Simulation summary

FrLuTe2 in #194 by revPBE0 => calculated smallest direct gap 3.062 eV
LaIrH6 in #166 by HISS => calculated band gap 4.11 eV
Al2In in #12 by r2SCAN => density of states within about 0.2 eV of the Fermi level 0.402 states/eV per atom, shear modulus (Hill average) 12.53 GPa, Young's modulus (Hill average) 35.03 GPa, Drude plasma energy (mean over directions) 11.70 eV, resistivity times mean free path, ρλ (mean over directions) 5.878 10⁻¹⁶ Ω m², Poisson's ratio (Hill average) 0.398
HfSnO4 in #65, biaxial ε_∥ = -4.5%, (001) plane by HSE06 => calculated smallest direct gap 4.475 eV